short-circuited Mo(110)/Pca2_1-Hf0.5Zr0.5O2(001)/Mo(110) heterostructure, 8 cation planes thick, ordered alloy, bcc Mo strained to fit the film, abrupt single-domain model, polarization counted from cubic fluorite, with 1/2 F added for each outermost cation at its top interface, polarized toward the top interface, at the interface that the polarization points away from / r2SCAN+rVV10 (remark: not checked against measurements) / areal density of O(film)–Mo(electrode) contacts 18.9 per nm² / minimum O(film)–Mo(electrode) interatomic distance d_min 2.06 Å / ⟨d⟩ of O(film)–Mo(electrode) contacts 2.18 Å / areal density of Hf(film)–Mo(electrode) contacts 12.6 per nm² / minimum Hf(film)–Mo(electrode) interatomic distance d_min 2.94 Å / ⟨d⟩ of Hf(film)–Mo(electrode) contacts 3.41 Å